DFT results

Formula	Space group	System	Method	Result	measured
TlPb3SeS3	Pm-3m	-	r2SCAN	magnetic moment per atom 0.00 μB per atom	-
Pt2Li5P2	R-3m	wavelength: 633, thickness: 10	r²SCAN, for the best-conducting or the mean polarisation	energy of the first plasmon for the polarisation of highest conductivity or averaged over polarisations 18.19 eV	-
SrPdSi3	P4/nmm	-	r2SCAN	magnetic moment per atom 0.00 μB per atom	-
Pt7Pb3Se12	Cm	-	HSE06	magnetic moment per atom 0.00 μB per atom	-
BaTiO3	C2221	-	r2SCAN	electronic contribution to the dielectric constant 4.86; lowest zone-center optical phonon frequency 33 cm⁻¹; wavenumber of the highest vibrational mode at the Brillouin zone center with TO–LO splitting 782 cm⁻¹; mean infrared-active phonon frequency 60 cm⁻¹	BaTiO3 (P4mm): electronic permittivity 5.8 (from n squared)
Li2KF3	P-62m	-	r²SCAN, of the electrons alone, at long wavelengths	birefringence δ 0.019; index of refraction 1.322	-
wurtzite InP	-	-	r²SCAN+rVV10	calculated Kane energy parameter of the lowest vertical band-to-band transition 8.22 eV	-
ThC2	P3121	-	r²SCAN+rVV10	density ρ 9.19 g/cm^3; energy above the lowest-energy combination of other phases 19 meV atom⁻¹; cohesion energy 7.64 eV/atom; DOS(EF) 0.37 per eV per atom	ThC2 (monoclinic, C2/c): density 8.96 g/cm³, cohesive energy 7.35 eV per atom (atomization energy from thermochemical data at 298 K)
SbS2	C2/m	-	HSE06	calculated minimum vertical gap between the valence and conduction bands 2.04 eV	-
IrLaP	I41md	-	PBEsol	logarithmically averaged phonon energy ħω_log 12.0 meV; clean-limit London penetration depth 87 nm; ξ0 (clean limit) 44 nm; superconducting gap variation over the Fermi surface 38 %; electron–phonon coupling constant times mean square phonon energy 240 meV²	-
GaPH2I2	C2221	-	HSE06	calculated band-gap energy 3.66 eV	-
ZnCl2	R3	-	HSE06	calculated band-gap energy 5.77 eV	-
LiMnSb	P4/nmm	-	r²SCAN+rVV10	largest site-resolved magnetic moment 4.00 μB; volume magnetization μ0M 0.00 T; min(E_non-FM) − EFM -318 meV per magnetic atom	-
Mg2Li2Se3	R-3m	temperature: 300, bands: hse06, carriers: holes, doping: 19	AMSET (r²SCAN's bands fitted to HSE06's, with spin-orbit coupling)	μh (AMSET, 300 K) 18 cm² V⁻¹ s⁻¹; AMSET-calculated p-type mobility at 300 K along the axis with the second-highest mobility 8 cm² V⁻¹ s⁻¹; fraction of hole scattering due to polar phonons in the pure crystal at 300 K 98 %; hole POP scattering rate at 300 K (undoped crystal) 129.9 per ps; AMSET carrier mobility at a p-type doping level of 10¹⁹ cm⁻³ and T = 300 K 23 cm² V⁻¹ s⁻¹; hole conductivity σp from AMSET (10¹⁹ holes/cm³, 300 K) 37 S/cm	-
PdNa2H4	I4/mmm	-	linear response in PBEsol	electron-phonon coupling parameter λel-ph 0.32	-
Pt2LiSb	Fm-3m	-	r2SCAN	mean atomic volume 15.9 Å³/atom	-